Simulation summary

[ωB97M-V//ωB97X-D3(BJ)] gaseous FeH, name: iron monohydride: energy change of the cation on relaxation from the neutral geometry = 0.00 eV, ΔE_relax (anion, neutral geometry → anion geometry) = -0.04 eV
[ωB97M-V//ωB97X-D3(BJ)] gaseous ZnCl2(NHMe2), name: dichloro(dimethylamine)zinc: adiabatic minus vertical energy of the cation (relaxed cation is a loose complex of fragments) = -1.32 eV
[ωB97M-V//ωB97X-D3(BJ)] gaseous Ir(MeCp)(C2H4), name: (ethylene)(methylcyclopentadienyl)iridium: energy change of the cation on relaxation from the neutral geometry = -0.38 eV, ΔE_relax (anion, neutral geometry → anion geometry) = -0.26 eV
[ωB97M-V//ωB97X-D3(BJ)] gaseous SnF4(NHMe2), name: (dimethylamine)tetrafluorotin: adiabatic minus vertical energy of the cation (relaxed cation is a loose complex of fragments) = -2.45 eV, ΔE_relax (anion, neutral geometry → anion geometry) = -1.32 eV